Cu2CoSbO5 [C2, no. 5] by r2SCAN+U+rVV10 (remark: the magnetic order is undecided) → magnetic moment 0.05 μB per atom
Mn6MoReN8 [F-43m, no. 216] by r2SCAN → B0 125 GPa
Zr5O3 [Cmc21, no. 36] by r2SCAN → volume 15.2 Å^3/atom
Ba3Sc2Cr2P2O5 [I4/mmm, no. 139] by r2SCAN → magnetic moment 0.00 μB per atom
TiHS [P-6m2, no. 187] by r2SCAN → ω_log (r2SCAN) 26.6 meV, intrinsic London penetration depth calculated with r²SCAN 50 nm, r2SCAN superconducting coherence length in the clean limit 29 nm, Fermi-surface variation of the superconducting energy gap Δ calculated with r2SCAN 66 %, r2SCAN-calculated λ × mean-squared phonon energy 1520 meV²
cubic perovskite SrCoO3 [Pm-3m], j: 1.15, double counting: following, bands: r2scan, kelvin: 600 by r2SCAN+DMFT at 600 K with J = 1.15 eV → percentage of magnetic-ion-derived states at the poorer edge of the DMFT gap Eg, reported as 0 if Eg is zero or set by a wide band 0.00 %
FeCoAl4 [P4/mmm, no. 123] by r2SCAN → mass density 4.86 g/cm^3, energy above the convex hull of competing phases 10 meV atom⁻¹, cohesive energy (E_coh) 4.29 eV per atom, total density of states (TDOS) at EF 0.11 per eV per atom
LiSr2BrO6 [Fm-3m] by r2SCAN → mass density 5.14 g/cm^3, energy above the convex hull of competing phases 16 meV atom⁻¹, cohesive energy (E_coh) 3.96 eV per atom
KNaTiF6 [Pnma, no. 62] by r2SCAN → volume 14.8 Å^3/atom
TiTaO4 [I41md] by r2SCAN+U → stabilisation energy of spiral magnetic order with respect to the lowest-energy collinear order 0.2 meV per magnetic atom
Y2AgNiO5 [Immm] by r2SCAN+U → FM stabilisation energy against the most favourable competing order -14 meV per magnetic atom
Zr2TiN4 [Pnma, no. 62] by r2SCAN → volume 11.4 Å^3/atom
MnV11N6 [Cm, no. 8], double counting: following, bands: pbesol, kelvin: 600 by PBEsol+DMFT at 600 K, paramagnetic → energy gap from paramagnetic DMFT 0.0 eV, long-time local moment from DMFT 1.86 Bohr magnetons, equal-time local moment from DMFT 2.66 Bohr magnetons
PtIn2Te5 [P63mc] by r2SCAN+rVV10 → magnetic moment 0.00 μB per atom
NiPd2Zn [Fm-3m, no. 225], (331) surface by r2SCAN → specific surface energy 1.71 J/m^2
Li3SrGaSe4 [Pnma] by r2SCAN → formation energy from the elements -1.44 eV per atom
Ni6FeO7 [R-3, no. 148] by r2SCAN+U → magnetic moment 0.00 μB per atom
CsCe(BO3)(CO3) [Cc, no. 9] by r2SCAN+rVV10 → mass density 4.53 g/cm^3, energy above the convex hull of competing phases 35 meV atom⁻¹, cohesive energy (E_coh) 6.18 eV per atom
VSb3S6 [P21/m] by r2SCAN+rVV10 → formation energy from the elements -0.51 eV per atom
CsSrFe3O6 [P21, no. 4] by r2SCAN+U → magnetic moment 0.00 μB per atom
ThFe2Ge2 [I4/mmm, no. 139], (001) surface by r2SCAN → specific surface energy 1.42 J/m^2
HfZr4C4 [P2/c, no. 13] by r2SCAN → magnetic moment 0.00 μB per atom
BaY3InSi2 [Pnma, no. 62] by r2SCAN → volume 27.7 Å^3/atom
Ta2ON2 [Pnma, no. 62] by r2SCAN → mass density 13.48 g/cm^3, energy above the convex hull of competing phases 66 meV atom⁻¹, cohesive energy (E_coh) 7.45 eV per atom